formula; symmetry; case; method; remark; result; experiment
Pt4Au; I4/m; (110) surface, 13.3 Å film; HISS; -; N(E) within ~0.2 eV of E_F 0.581 states/eV per atom; -
Y-Pt-Pd-In compound YPtPdIn; -; thin film exposing the (110) face, about 12 Å thick, with Cd for the outermost In; HISS; -; computed band gap E_g 0.00 eV; -
copper nickel oxide (CuNiO2); P6_3/mmc; -; GGA-PBEsol; -; "N(E) within ~0.4 eV of E_F 0.504 states/eV per atom; near-E_F spin polarization 66.91 %; highest spin moment of any atom 0.744 μB"; -
Ba-Mg-Sn compound Ba2MgSn6; P-3m1; (11-20) surface, 13.9 Å film; v2-sregTM; -; computed band gap E_g 0.00 eV; -
Al4In2PSb5; Aem2; -; r²SCAN; -; Al–neighbour distance averaged over the 4 closest atoms 2.643 Å; -
Mg-Sc-In compound MgSc3In2; -; thin film exposing the (110) face, about 8 Å thick, with Al for the outermost In; LDA; -; computed band gap E_g 0.00 eV; -
hafnium rhodium zinc silicide (HfRh4Zn2Si); P4/mmm; antimony dopant on a silicon site (Sb_Si), 1 in 4; r²SCAN; -; N(E) within ~0.4 eV of E_F 0.265 states/eV per atom; -
calcium yttrium titanium phosphide (CaY2TiP4); P2/m; -; GAM; -; volume per atom 20.9 Å3/atom; -
potassium platinum hydride (K3PtH5); P4/mbm; iron dopant on a platinum site (Fe_Pt), 1 in 4; AM05; -; "total spin magnetic moment of the cell 2 μB; highest spin moment of any atom 2.006 μB"; -
La-Y-Ir-Zn compound LaYIrZn; F-43m; -; r²SCAN; -; N(E) within ~0.4 eV of E_F 0.536 states/eV per atom; -
Ti; P6/mmm; (10-11) surface, 20.5 Å film; spline MEAM (force field); -; surface energy 1.60 J m-2; Ti (P63/mmc): mean surface energy 1.7 J/m²
gallium oxide (GaO); Immm; (010) surface, 6.0 Å film; SCAN+rVV10; -; valence band maximum below the vacuum level 5.52 eV; -
copper silver niobium oxide (CuAg3Nb4O12); P1; -; r²SCAN; -; Ag–neighbour distance averaged over the 3 closest atoms 2.338 Å; -
V-Pd compound V3Pd5; Cmmm; niobium dopant on a vanadium site (Nb_V) (next to 8 Pd and 4 V), 1 in 12; r²SCAN; -; ΔE_sub -0.08 eV; -
Pb2HgSnTeSe3; Pm; -; r2SCAN-L; doubtful: it includes the strain energy of another functional's geometry; formation enthalpy -0.41 eV atom⁻¹; -
barium lanthanum ruthenium oxide (Ba4LaRu3O12); R-3m; -; PBEsol+DMFT; not the ground state; "long-time d-shell moment in the paramagnet (maximum over sites) 1.750 μB; max. d-shell μ_inst 2.217 μB"; -
Fe3Pt2Pd; P2/m; (001) surface, 6.5 Å film; mTASK; -; work function 4.26 eV; -
Mo3S5Te; Cm; -; r2SCAN-L; doubtful: it includes the strain energy of another functional's geometry; formation enthalpy -0.84 eV atom⁻¹; -
Au-Ag-In compound Au3Ag3In2; P3m1; -; HISS; doubtful; N(E) within ~0.2 eV of E_F 0.275 states/eV per atom; -
Zr-Zn-Ga compound Zr4ZnGa; P4/mcc; (101) surface, 8.2 Å film; r²SCAN; -; surface energy 1.73 J m-2; -
ordered In0.5Ga0.5P; Cm; (010) surface, 4.0 Å film; r2SCAN+SOC; -; electron affinity (EA) 3.58 eV; -
magnesium cadmium zinc oxide (MgCd2Zn5O8); Pm; -; GGA-PBEsol; -; volume per atom 12.8 Å3/atom; -
cesium sodium thallium fluoride (Cs2NaTlF6); Fm-3m; neutral vacancy on the sodium sublattice (V_Na), 40-atom cell, from the pure elements; PBEsol+D3(BJ); doubtful: it includes the strain energy of another functional's geometry; formation energy E_f 6.88 eV; -
Sc-Ru-Ga compound ScRuGa; P-62m; -; rev-vdW-DF2; -; N(E) within ~0.4 eV of E_F 0.552 states/eV per atom; -
palmierite-type Ba3Nb2O8; -; germanium dopant on an oxygen site (Ge_O) (2-fold site), 1 in 32; r2SCAN+D3(BJ)-ATM; -; ΔE_sub 7.72 eV; -
NbS; P3m1; F substituting for S, 1 in 18; GGA-PBEsol; -; N(E) within ~0.4 eV of E_F 0.605 states/eV per atom; -
nickel arsenide (Ni2As); Fm-3m; (111) surface, 15.6 Å film; HSE; -; N(E) within ~0.2 eV of E_F 0.590 states/eV per atom; -
InGaSSe; Pmn2_1; neutral gallium-on-indium antisite defect (Ga_In), 32-atom cell, from the pure elements; SOGGA11; doubtful: it includes the strain energy of another functional's geometry; formation energy E_f 0.16 eV; -
cesium rubidium iron hydride (CsRbFeH4); I-4m2; -; GGA-PBEsol; -; "N(E) within ~0.4 eV of E_F 0.762 states/eV per atom; near-E_F spin polarization -96.45 %; highest spin moment of any atom 1.947 μB; mixing enthalpy with respect to I4/mmm Cs2FeH4 and I4/mmm Rb2FeH4 4.848 meV per atom"; -
cesium cobalt phosphide (CsCo2P2); I4/mmm; (100) surface, 5.5 Å film; GGA-PBEsol; -; work function 3.64 eV; -
hafnium zirconium platinum sulfide (HfZr4PtS12); C2/m; -; LDA; doubtful: it includes the strain energy of another functional's geometry; mixing enthalpy with respect to P-31m Zr2PtS6 and P-31m HfZr2S6 5.066 meV per atom; -
BaFe2P2O8; R-3; -; r²SCAN; -; volume per atom 12.2 Å3/atom; -